DFT results

Formula & Space group & Case & Method & E_f [eV/atom] \\
\hline
Er₂NiSb₂ & R3m & - & r2SCAN meta-GGA & -1.12 \\
ThMnPN & P4/nmm & - & r2SCAN+rVV10 & -1.49 \\
Ge₃Sb₄O₁₂ & R3 & - & DFT (PBE) & -1.41 \\
CaNiSi & Pnma & without spin polarization & r2SCAN meta-GGA & -0.51 \\
actinium oxide (Ac₂O₃) & P-3m1 & - & DFT (PBE) & -3.30 \\
Li2Fe3RuO8 & Cc & - & r2SCAN+U & -1.69 \\
SrRh₆As₄ & P-6m2 & - & r2SCAN meta-GGA & -0.68 \\
CsKAu2S4 & P4/mbm & - & r2SCAN meta-GGA & -0.69 \\
Bi₂ZnO₄ & Cmmm & - & optB86b-vdW & -1.18 \\
Ba₂OsH₆ & P-3m1 & - & DFT (PBE) & -0.45 \\
Ta₂S₃ & Pm & - & r2SCAN+rVV10 & -1.19 \\
CoHBO₃ & Cc & - & r2SCAN meta-GGA & -1.71 \\